crystal, space group, system, method, remark, result
Ca₃La₂, R3̄m, "(112̄0) surface plane, 3.7 Å film", BEEF-vdW, -, computed energy gap 0.00 eV
ordered Hf₀.₇₅Ti₀.₂₅O₂, Immm, -, DFT (PBEsol), -, V/N 11.8 Å³ per atom
ScAu₃O₆, P1̄, -, BLYP, doubtful: it includes the strain energy of another functional's geometry, E_form -1.05 eV per atom
Hf₂ZrSnSe₈, P3m1, "In_Sn center, 1 in 4", HSE06+D3(BJ), doubtful: it includes the strain energy of another functional's geometry, substitution energy 0.61 eV
CuHg₂AlTe₄, Pmn2₁, -, DFT (r2SCAN), -, E_form -0.30 eV per atom
Nb2Pt2Ag3Pd5, Cm, -, hybrid DFT (HSE06), -, N(E) within ~0.4 eV of EF 0.334 states/eV per atom; mixing enthalpy with respect to Cmmm NbPtPd₄ and Cmmm NbPtAg₄ -53.21 meV/atom
Ta3Nb5, P4/mmm, "(110) surface, 4.6 Å film", DFT (r2SCAN), -, surface formation energy 2.32 J/m²
Y₂Ni₃Cu, P6₃/mmc, "(101̄0) surface plane, 8.8 Å film", DFT (r2SCAN), -, WF 3.10 eV
YRh₂Sn, P4/mmm, "Pb_Sn center, 1 in 8", DFT (r2SCAN), -, N(E) within ~0.4 eV of EF 0.571 states/eV per atom
LiFeCl₄, I4̄, "(100) surface plane, 8.4 Å film", DFT (r2SCAN), -, conduction band minimum below the vacuum level 6.07 eV
Ti₅Ga₁₁, P4mm, -, hybrid DFT (HSE06), -, E_form -0.44 eV per atom
CdMg₅O₆, Cm, -, DFT (LDA), doubtful: it includes the strain energy of another functional's geometry, E_form -2.44 eV per atom
ScNi₆P₄, P6̄m2, -, DFT (r2SCAN), -, cell length a 6.552 Å; unit-cell edge length c 3.493 Å
Sr₂ScRuO₆, R3̄, "Sc_Sr⁰ center, 30-atom cell", r2SCAN+D3(BJ), not the ground state, total spin magnetic moment of the cell 8 Bohr magnetons; max. atomic spin moment ms 1.628 Bohr magnetons
Pt₅CuP, P4/mmm, "Cu_Pt⁰ center (11-fold site), 28-atom cell", DFT (r2SCAN), -, mean outward NN displacement Δr around the defect 0.018 Å; maximum host-atom displacement Δr_max 0.076 Å
CaMgAuIn, -, "(110) slab, about 12 Å thick (on the ordered crystal's own axes), with Cd for the outermost In", hybrid DFT (HSE06), -, WF 3.78 eV